At the r2SCAN+rVV10 level, Rb2AgAuBr6 [I4/mmm] shows a formation energy of -1.0 eV/atom.